Computed values

At the PBEsol on HSE06 geometries level, a complex of a C monovacancy and a substitutional vanadium impurity at the Si site in 4H-SiC (4H polytype, charge +1, spin 1, on the hexagonal site of C and the hexagonal site of Si, about C3v symmetry, nucleus: Si with 4 C at 1.88 to 1.91 Å, 5.23 Å from the atom with the most spin, mean of 6 alike) (remark: rough, as it's sensitive to the k-mesh; the isotropic part lacks core polarization) shows a ²⁹Si isotropic hf coupling (Axx + Ayy + Azz)/3 of -2.10 MHz and a ²⁹Si anisotropic hyperfine parameter b (with A∥ = a + 2b) of -0.65 MHz.
At the r2SCAN on HSE06 geometries level, a Te–Au defect pair (TeSi–AuSi) in diamond cubic Si (charge 0, spin 1/2, about Cs symmetry, nucleus: Si with 4 Si at 2.32 to 2.36 Å, 3.84 Å from the atom with the most spin, mean of 2 alike) (remark: the isotropic part lacks core polarization) shows a ²⁹Si isotropic hf coupling (Axx + Ayy + Azz)/3 of -22.2 MHz and a ²⁹Si anisotropic hyperfine parameter b (with A∥ = a + 2b) of -2.81 MHz.
At the r2SCAN on HSE06 geometries level, a substitutional Pb impurity at the Si site (PbSi) in β-Si3N4 (charge -1, spin 1/2, about Cs symmetry, nucleus: Si with 4 N at 1.66 to 1.77 Å, 3.08 Å from the atom with the most spin, mean of 2 alike) (remark: this charge is never the stable one; the isotropic part lacks core polarization) shows a ²⁹Si isotropic hf coupling (Axx + Ayy + Azz)/3 of 5.34 MHz and a ²⁹Si anisotropic hyperfine parameter b (with A∥ = a + 2b) of -1.25 MHz.